* Ir(111), with a quarter layer of O in fcc hollows (2×2), surface Ir atom (bonded to 9 Ir, and to N of the adsorbate; 1.2 Å below the adsorbate-free surface's top heavy atom) beside adsorbed atomic N, coverage 0.98 per nm²: r²SCAN on r²SCAN+rVV10 geometries ground-state QTAIM charge of Ir 0.20 e, final-state Bader charge of Ir, including the core-hole charge 0.04 e